First-principles data

Formula & Symmetry & Case & Method & Remark & Result \\
\hline
TaTiRu2Co2 & Imm2 & -4.5% biaxial strain in the (010) plane, other dimensions held & SevenNet-l3i5 (machine-learned potential) & - & strain energy per atom 94.60 meV per atom; mean in-plane stress (negative in compression) -27.47 GPa \\
YLa5O9 & P3m1, no. 156 & +2.4% biaxial strain in (0001), no Poisson relaxation & MACE-MPA-0+D3(BJ) (machine-learned potential) & - & strain energy per atom 16.64 meV per atom; mean in-plane stress (negative in compression) 6.719 GPa \\
BiSb3Se2Te4 & Cm, no. 8 & +1.5% axial strain in the [010] direction & PBE+D3(BJ) & - & strain energy per atom 1.137 meV per atom; uniaxial stress σ (positive in tension) 0.810 GPa \\
AlInNSb & R3m, no. 160 & +2% biaxial strain in (0001), no Poisson relaxation & MACE-MPA-0 (machine-learned potential) & - & strain energy per atom 6.622 meV per atom; mean in-plane stress (negative in compression) 2.300 GPa \\
Ni3Sn4 & C2/m & -0.8% biaxial strain in the (010) plane & PET-OMAD-S (machine-learned potential) & - & strain energy per atom 1.067 meV per atom; mean in-plane stress (negative in compression) -1.272 GPa \\
Sb2SeTe2 & - & 2D form, uniaxial strain εxx = -1%, x ∥ shortest lattice vector & DFT-PBEsol & - & strain energy per atom 0.569 meV per atom; uniaxial stress (tension positive) -0.591 N/m \\
MoZrS4 & - & 2D form, +1.2% in-plane biaxial strain & optB88-vdW & - & strain energy per atom 3.932 meV per atom; average in-plane stress (tensile positive) 1.493 N/m \\
MoWS4 & - & 2D form, uniaxial strain εxx = +1.6%, x ∥ shortest lattice vector & Stillinger-Weber (force field) & - & strain energy per atom 2.420 meV per atom; uniaxial stress (tension positive) 1.701 N/m \\
CdPb5Te6 & C2/m, no. 12 & +2% axial strain in the [100] direction & GFN1-xTB (tight binding) & - & strain energy per atom 1.778 meV per atom; uniaxial stress σ (positive in tension) 0.901 GPa \\
K2NiO2 & I4/mmm & -3.6% biaxial strain in the (001) plane & SevenNet-l3i5 (machine-learned potential) & - & strain energy per atom 9.758 meV per atom; mean in-plane stress (negative in compression) -2.111 GPa \\
silica & C2221, no. 20 & biaxially strained by -3% in the (100) plane & non-SCC DFTB (tight binding) & - & strain energy per atom 7.586 meV per atom; mean in-plane stress (negative in compression) -3.070 GPa \\
Bi2AlGa & P3m1, no. 156 & -4.5% uniaxial deformation along [0001], cell otherwise fixed & PET-OMat-S (machine-learned potential) & - & strain energy per atom 16.37 meV per atom; uniaxial stress σ (positive in tension) -3.562 GPa \\
Cu4Ni & C2/m, no. 12 & biaxially strained by +0.5% in the (100) plane & PET-MAD-S 1.6 (machine-learned potential) & - & strain energy per atom 0.387 meV per atom; mean in-plane stress (negative in compression) 1.124 GPa \\
SnZnCdO4 & Pmma, no. 51 & +1.5% axial strain in the [001] direction & SevenNet-l3i5 (machine-learned potential) & - & strain energy per atom 1.015 meV per atom; uniaxial stress σ (positive in tension) 1.625 GPa \\
Pb2HfNbO6 & P4/mmm & +1.5% biaxial strain in the (001) plane, other dimensions held & DFT-PBEsol & doubtful & strain energy per atom 7.738 meV per atom \\
arsenic pentafluoride & I4/m, no. 87 & biaxially strained by -0.8% in the (001) plane & PBE+D3 & doubtful: it relaxed to a cell whose proportions differ from the given one's by over 8% & strain energy per atom 0.293 meV per atom; mean in-plane stress (negative in compression) -0.417 GPa \\
trigonal tellurium & - & +0.75% shear deformation between [1-100] and [11-20] & PET-MAD-S 1.6+D3(BJ) (machine-learned potential) & - & strain energy per atom 0.099 meV per atom; stress in shear 0.082 GPa \\
CoFe2 & Fmmm & -2% biaxial strain in the (001) plane & MACE-MPA-0 (machine-learned potential) & - & strain energy per atom 12.21 meV per atom; mean in-plane stress (negative in compression) -8.620 GPa \\
CdHgBr4 & P-4m2 & -1% biaxial strain in the (001) plane & PBE+D3 & - & strain energy per atom 0.435 meV per atom; mean in-plane stress (negative in compression) -0.200 GPa \\
Pb3ZrTi2O9 & Pmm2 & +1% biaxial strain in the (001) plane & DFT-PBEsol & - & strain energy per atom 1.417 meV per atom; mean in-plane stress (negative in compression) 1.748 GPa \\
PbGeCTe & - & 2D form, -1% in-plane biaxial strain & DFT-PBEsol & - & strain energy per atom 3.947 meV per atom; average in-plane stress (tensile positive) -2.688 N/m \\
2H-tungsten diselenide & P63/mmc, no. 194 & biaxially strained by -0.75% in the (0001) plane & PET-MAD-S 1.6+D3(BJ) (machine-learned potential) & - & strain energy per atom 1.651 meV per atom; mean in-plane stress (negative in compression) -1.718 GPa \\
kesterite-type CZTS & - & +2.25% shear deformation between [100] and [001] & DFT-PBE & - & strain energy per atom 1.332 meV per atom; stress in shear 0.935 GPa \\
sodium octafluoroprotactinate(V) & I4/mmm, no. 139 & -1.2% axial strain in the [001] direction & SevenNet-l3i5 (machine-learned potential) & - & strain energy per atom 0.513 meV per atom; uniaxial stress σ (positive in tension) -0.981 GPa \\
titanium nitride & P63/mmc, no. 194 & +2% uniaxial deformation along [11-20], cell otherwise fixed & MEAM (force field) & - & strain energy per atom 8.208 meV per atom; uniaxial stress σ (positive in tension) 13.18 GPa \\
Ta2HfCaO8 & P2, no. 3 & -0.8% axial strain in the [001] direction & PET-OMAD-S (machine-learned potential) & - & strain energy per atom 0.456 meV per atom; uniaxial stress σ (positive in tension) -1.514 GPa \\
MgGeSb2 & Pna21 & +1% biaxial strain in the (001) plane & PET-OMat-S+D3(BJ) (machine-learned potential) & - & strain energy per atom 1.571 meV per atom; mean in-plane stress (negative in compression) 0.803 GPa \\
Ni3Pd3CoMn & P-4m2, no. 115 & biaxially strained by -0.5% in the (001) plane & PET-OMat-S (machine-learned potential) & - & strain energy per atom 0.440 meV per atom; mean in-plane stress (negative in compression) -1.105 GPa \\
tetragonal PbTiO3 & P4mm & +1.5% uniaxial strain along [110], other dimensions held & revPBE & - & strain energy per atom 1.811 meV per atom; uniaxial stress σ (positive in tension) 2.685 GPa \\
CaPbTi2O6 & P4mm & -2.4% uniaxial strain along [110] & DFT (LDA) & - & strain energy per atom 5.118 meV per atom; uniaxial stress σ (positive in tension) -5.700 GPa \\
cubic barium titanate & - & biaxially strained by -2% in the (001) plane & WC & - & strain energy per atom 12.25 meV per atom; mean in-plane stress (negative in compression) -8.063 GPa \\
MoW2NbSi8 & Cmmm, no. 65 & biaxially strained by +3% in the (100) plane & DFT-r2SCAN & doubtful & strain energy per atom 39.17 meV per atom \\